Mn2HgTe3 (I-4m2), spins alternating (110) planes by HSEsol => net magnetic moment 0.0 μB per atom
VSnSe4 (P-3m1), spins ferromagnetic by rSCAN (remark: doubtful: it includes the strain energy of another functional's geometry) => formation energy -0.5 eV per atom
KYCdN2 (P-4m2) by DFT-PBEsol => density 4.085 g/cm³, mean distance to the nearest neighbour 2.443 Å, lattice constant a 4.148 Å, lattice constant c 6.342 Å, mean distance from the K site to its 6 nearest neighbours 3.058 Å
B3InN2As2 (P3m1) by DFT (r2SCAN) (remark: doubtful: it includes the strain energy of another functional's geometry) => formation energy 0.1 eV per atom
IrCo (R-3m) by DFT-PBE => density of states within about 0.4 eV of the Fermi level 1.264 states/eV per atom, largest spin moment on one atom 1.487 μB
SnSiO4 (Pmn2_1) by DFT-PBE => lattice constant a 2.986 Å, lattice constant b 9.185 Å, lattice constant c 4.474 Å, density 5.705 g/cm³, mean distance to the nearest neighbour 1.874 Å, shortest distance from O to its first shell of neighbours 1.785 Å
Cs2NaGaF6 (Fm-3m) by hybrid DFT (HSE06) => calculated band gap 8.0 eV
Ga4Al2P5As (Pmm2) by DFT (r2SCAN) => calculated smallest direct gap 1.868 eV
MnFeCo6 (P4/mmm) by MEAM (force field) => bulk modulus 201 GPa
In2NSb (R3m), under uniaxial strain of -1.5% in the [11-20] direction by DFT (r2SCAN) => lattice constant a 3.955 Å, lattice constant c 21.48 Å, density 6.324 g/cm³, mean distance to the nearest neighbour 2.346 Å, shortest distance from Sb to its first shell of neighbours 2.758 Å, longest distance from Sb to its first shell of neighbours 2.929 Å
Ta3V3GaGe (R3) by PET-MAD-S 1.6 (machine-learned potential) => volume 15 Å³ per atom
LaMnZn2 (P4/mmm), under uniaxial strain of -1% in the [100] direction by DFT-PBEsol => volume 18 Å³ per atom